[DFT-r2SCAN] yttrium antimonide (YSb) (No. 123): calculated bandgap = 0.00 eV
[HSE12] HfZr2SSe5 (No. 156): calculated bandgap = 1.28 eV
[HSEsol] NaPrRuH6 (No. 129) (remark: doubtful: the k-points may have missed a band edge, or a crossing of bands): calculated bandgap = 3.61 eV
[DD-RSH-CAM] C14H16Cl2N2O6 (P-1), at 1.5 GPa: calculated bandgap = 4.08 eV
[DFT-HSE06] ScAu4Sn (No. 216): calculated bandgap = 0.00 eV
[DFT-HSE06] Ca2TiO3F2 (P4/nmm), on the lattice of Sr2TiO3F2: calculated bandgap = 3.80 eV
[DFT-PBEsol] BaAgNiAl5 (No. 12), uniaxial strain ∥ [010]: -0.75%: calculated bandgap = 0.00 eV
[PBEsol0] orthorhombic germanium monosulfide (No. 62), [100], [010] shear strain component = +1.8%: calculated bandgap = 2.35 eV [experiment: unstrained GeS (Pnma): band gap 1.6 eV]
[DFT-PBEsol] Ba2MgSb2 (No. 164): calculated bandgap = 0.00 eV
[r2SCAN+rVV10] Hf3Pd2Al3 (P-62m): calculated bandgap = 0.00 eV
[HISS] TiNb2Sn (No. 131): calculated bandgap = 0.00 eV
[DFT-HSE06] ScGe2BiTe5 (No. 160): calculated bandgap = 0.27 eV